First-principles data

first transition state in the aqueous cleavage of the Si-Si bond of Si(SiH3)3-SiH3 (a cluster model of silicon) by water (helped by H3PO4), 3 further explicit waters, etchant at 1 mol/L, associative path; at this point: Si-O forms and 2 H transfers by ωB97M-V/SMD//B3LYP-D4 → Si-Si WBO (bond to leaving group) 0.70, intrinsic atomic orbital partial charge on the central silicon atom 0.19 e, IAO atomic charge on the departing Si atom 0.12 e, Si-O WBO (bond being formed) 0.33